chalcopyrite BeCN2 (I-42d) by LDA → computed energy gap 3.75 eV
SrSn₃S₄ (R-3m) by PBEsol → atomic volume 24.7 Å^3/atom
K₂Tl₃InCl₆ (C2) by DD-RSH-CAM+SOC → computed direct gap E_g,dir 4.287 eV
Cs2Sb2OTe3 (P1) by MACE-MPA-0 (machine-learned potential) → G_VRH 3.87 GPa, Young's modulus (Voigt–Reuss–Hill average) 10.18 GPa, Voigt-Reuss-Hill Poisson ratio ν_VRH 0.317, aggregate compressional wave velocity V_P 1.828 km s⁻¹, polycrystalline transverse sound velocity 0.946 km s⁻¹, Debye characteristic temperature from elastic data 89.56 K